Simulation summary

Compound	Symmetry	System	Functional	Remark	Result
Hf1 N5 Sc4	Immm, #71	-	GGA-PBEsol	-	bulk modulus 228 GPa
Hf5 Os1 Sb2(100) surface	I4/mcm, #140	-	r2SCAN meta-GGA	-	surface energy 1.26 J/m²
SrBiO3	P21/c	-	r2SCAN, an upper bound	-	depth of the polar well 0.0 meV per atom; barrier to reversing the polarisation 0.0 meV per atom
Mg1 Te3 Zn2	Cc, #9	-	HSE06 hybrid DFT	-	calculated least direct gap 2.59 eV; calculated band gap with spin-orbit coupling 2.29 eV
Be1 Cu2 Pt2	I4/mmm, #139	-	r2SCAN meta-GGA	-	density 14.35 g/cm³; energy above competing phases 16 meV/atom; cohesive energy 5.00 eV/atom; states at Fermi level 0.27 per eV per atom
Al5 Rh1 Ti1(112) surface	P4/mmm, #123	-	RPA, on RPBE's structures	-	adsorption energy of CO in the RPA -1.45 eV
Ge2 Se1 Te2	Cmc2_1, #36	neutral Ge vacancy (VGe)	r2SCAN+rVV10	-	change of the net moment by a vacancy 0.00 μB
Sr7AgTi6Ir2O24	P1	-	HSE06 hybrid DFT	-	largest atomic moment 0.80 μB; magnetisation 0.07 T
Cu1 In3 Sb2 Te2	C2, #5	-	r2SCAN+rVV10	-	density 5.80 g/cm³; energy above competing phases 22 meV/atom; cohesive energy 3.06 eV/atom
Ce2 Co5 Fe12	R-3m, #166	-	r2SCAN meta-GGA	-	largest atomic moment 2.85 μB; magnetisation 1.70 T; size of the spin polarisation at Fermi level 69 %
Ba3SiS5	Pnma	Bi on S's site	r2SCAN+rVV10, against HSE06's band edges	-	defect's donor level, below the conduction-band bottom 2.23 eV; defect's acceptor level, above the valence-band top 2.36 eV; defect's deepest level, from the nearer band edge 1.59 eV
C1 Zr3	R-3m, #166	-	GGA-PBEsol	-	magnetic moment 0.00 μB per atom
1T-NbS2	-	-	r2SCAN+rVV10	-	magnetic moment 0.00 μB per atom
Ru1 Ta2 W1(331) surface	Fm-3m, #225	-	r2SCAN meta-GGA	-	work function 4.38 eV
O24 Sc11 Ta3	P1, #1	-	r2SCAN meta-GGA	-	bulk modulus 184 GPa
Cu1 Ga1 Ni3	Pnma, #62	-	r2SCAN meta-GGA	70% if the elements aren't told apart	share of the equilibrium shape on its main form of face 36 %
Ba3WO6	Fm-3m	-	r2SCAN+rVV10	-	magnetic moment 0.00 μB per atom
CaMnCl4	I41/a	-	r2SCAN+U+rVV10	-	largest atomic moment 4.38 μB; magnetisation 0.00 T; lead of parallel spins over the best other order -3 meV per magnetic atom
Bi3 Ca10 Pb3	P-62m, #189	-	r2SCAN+rVV10	-	volume 32.6 Å³ per atom
Cu2 Pb1 S4 Si1	P3_221, #154	-	HSE06 hybrid DFT	-	calculated least direct gap 2.50 eV
Al1 Au11 Ca1	C2/m, #12	-	r2SCAN meta-GGA	-	magnetic moment 0.00 μB per atom
Al31 W1(100) surface	Pm-3m, #221	-	r2SCAN meta-GGA	-	surface energy 1.09 J/m²
Nb1 P1(001) surface	I4_1md, #109	-	GGA-PBEsol	-	surface energy 2.53 J/m²
magnesite (MgCO3)	R-3c, #167	-	r2SCAN+rVV10	-	calculated band gap 5.81 eV